- HfSiC2 [P3m1]: DFT (LDA) (remark: doubtful) static dielectric constant 18.1
- ordered Na₀.₅Li₁.₅Te [Pn-3m]: DFT-PBEsol static dielectric constant 9.7
- half-Heusler TiNiGe [F-43m]: DFT-PBEsol static dielectric constant 27.8
- TiSiC2 [R3m]: DFT-PBEsol static dielectric constant 20.0